DFT results

With r2SCAN, we obtain for an SnS-type monolayer of SnS (at +2% biaxial strain, uniform polarization reversal at fixed lattice) (remark: not checked against measurements) a FE switching barrier height of 201.12 meV per 4-atom cell. With HSE06 on r2SCAN+rVV10 geometries, we obtain for polar orthorhombic (Pca21) Hf0.5Zr0.5O2 with Ga on 6.25% of the cation sites and compensating vacancies on 1.56% of the O sites (clamped to the polar phase's (111) plane at +2% biaxial strain, in its own lowest orientation, one quasi-random Hf15Zr15Ga2O63 cell) (remark: not checked against measurements) a highest occupied level relative to that of the polar Pca2_1 film, aligned at the anions of 0.00 eV and an E_CBM − E_CBM(polar Pca21 film), aligned at the anions of 0.00 eV. Calculations on the ionizing collision of an electron with a free MoO(OH) molecule producing Mo(OH) + O⁺ + 2e with ωB97M-V//ωB97X-D3(BJ) (remark: not checked against measurements) yield an Eth (thermochemical, 0 K) of 20.29 eV. Calculations on the Σ11 (110) twist grain boundary in fcc Al with PBEsol (remark: not checked against measurements; the cut leaves faces that lie above the crystal's plain ones) yield a work of separation, W_sep of 1.87 J/m². With HSE06 on r2SCAN geometries, we obtain for a Ga atom (neighbours O at 1.81, 1.89, 1.95 and 2.17 Å; H at 1.58 Å; nearest metal Zn at 2.88 Å; 1.58 Å from the defect) at interstitial H (charge -1; as H on metal; nearest metals Ga at 1.6 Å, Ga at 2.2 Å, In at 2.2 Å, Ga at 2.8 Å and Zn at 3.0 Å) in a-InGaZnO₄ (cooling rate 270 K/ps) (remark: such values missed their lab check; a learned potential made the glass; usually not the lowest form at this charge) a ⁷¹Ga QCC (C_Q) of 15.9 MHz and an asymmetry ηQ of the quadrupole coupling tensor of 0.75. With r2SCAN+rVV10//rev-vdW-DF2, we obtain for CH3CN adsorbed on N/Ti-terminated TiN(100) (remark: the same calculation in rev-vdW-DF2 missed its lab check on binding energies) a ΔG of adsorption at 200 °C and a pressure of 10 Pa, harmonic adsorbate model of 0.36 eV, a ΔG of adsorption at 300 °C and a pressure of 10 Pa, harmonic adsorbate model of 0.58 eV and a ΔG of adsorption at 400 °C and a pressure of 10 Pa, harmonic adsorbate model of 0.79 eV. Calculations on a Zn atom (bonded to 4 O; 2.19 Å from the defect) at interstitial H (charge -1; as a hydroxyl; nearest metals Zn at 2.2 Å, In at 2.4 Å, In at 2.6 Å, Ga at 2.7 Å and Zn at 3.2 Å) in non-crystalline In–Ga–Zn oxide with [In]:[Ga]:[Zn] = 4:1:1 with HSE06 on r2SCAN geometries (remark: such values missed their lab check; a learned potential made the glass; the structure isn't a minimum in HSE06; metals trap two of the electrons, and in HSE06 such forms are almost never as stable as charge +1; includes a lasting rearrangement of the glass) yield a ⁶⁷Zn quadrupolar coupling constant C_Q of 26.9 MHz. Calculations on the reaction SiCl2CH3* → CH3* + SiCl2* on Si-terminated C54-TiSi2(111) with harmonic transition-state theory on RPBE//rev-vdW-DF2 yield a log10(kf/s⁻¹) at 200 °C of 4.3, a log10(kf/s⁻¹) at 300 °C of 5.7, a log10(kf/s⁻¹) at 400 °C of 6.7 and a log10(k_rev/s⁻¹) at 300 °C, per site at unit coverages of 8.4. Calculations on interstitial H near the interface of amorphous HfO2 on amorphous InGa3Zn2O8 (4.9 Å into the amorphous InGa3Zn2O8 from interface 1, bonded to 1 O at charge +1, bonded to 1 Ga + 1 Zn at charge -1) with TASK (remark: one site in one model; a metastable level in HSE06; the glass itself may hold the carrier; a charge may be bound only by the small cell; the same calculation in HSE06 missed its lab check) yield a Fermi level above the amorphous InGa₃Zn₂O₈ VBM at which charge states 0 and -1 have equal formation energy of 0.57 eV. Calculations on the gas-phase ion-pair formation e⁻ + SiH2(SiMe3) → SiH2⁻ + SiMe3⁺ + e⁻ with r2SCAN-D4//ωB97X-D3(BJ) (remark: not checked against measurements) yield an Eth (thermochemical, 0 K) of 7.67 eV. Calculations on wurtzite GaN with Li on 2.08% of the cation sites and Zr on 4.17% of the cation sites (stress-free, one quasi-random Ga45Zr2LiN48 cell) with r2SCAN+rVV10 yield a cell volume divided by the number of cation sites of 22.94 Å³, a unit-cell c/a ratio of 1.621 and an average internal structural parameter u of 0.3780. With PBEsol, we obtain for the band of the bend of SiH bonded to three Si (2 modes per cell) at the reacting site before the step Si-H* + HfCl4 → Si-HfCl3* + HCl on H-passivated Si(100)-2×1 surface made up of H–Si–Si–H dimers (simulation cell of 1.2 nm²) (remark: not checked against measurements; rough, from few k-points) an infrared intensity per cell, sum of the two in-plane polarizations of 580 km/mol. With r2SCAN-D4/SMD//B3LYP-D4, we obtain for the aqueous cleavage of the Si-O bond of Si(CH3)(OH)2-OSiH3 (a cluster model of a low-k organosilicate) by H3PO4 with H3O⁺ (3 further explicit waters, etchant at 1 mol/L, its parts already together, associative path) (remark: this method missed its lab check; the change with temperature is unreliable) a base-10 logarithm of the per-bond Eyring rate in s⁻¹ at 80 °C and a pre-associated etchant concentration of 1 mol L⁻¹ of 1.3 and a base-10 logarithm of the per-bond Eyring rate in s⁻¹ at 160 °C and a pre-associated etchant concentration of 1 mol L⁻¹ of 1.4. Calculations on CNH₂(ads) → CNH(ads) + H(ads) on HfSi(210) (Si termination, b < c < a setting) with optB88-vdW//rev-vdW-DF2 (remark: not checked against measurements) yield an energy change of the surface reaction, each species adsorbed on its own of 0.17 eV. Calculations on the gas-phase reaction Ru(C2H5)Cp(CO) + SiF(OH)(OSiH3)2 → RuH(OSiF(OSiH3)2)(C2H5)Cp(CO) (second reactant: a molecular model of a silanol beside a fluoride; surface modeled: silica) with PBE0-D3(BJ)//ωB97X-D3(BJ) (remark: not checked against measurements) yield a singlet TS enthalpy relative to isolated reactants (T = 298 K) of 61.9 kJ/mol. Calculations on HCOOH adsorbed on bare RuAl(110) (coverage 1.00 per nm², intact) with r2SCAN+rVV10 (remark: at best metastable, as a reacted form is lower in r2SCAN+rVV10) yield a total Bader charge summed over the adsorbate atoms, net of nuclear charge of -0.82 e and a change in work function on adsorption (ΔΦ) of -0.60 eV.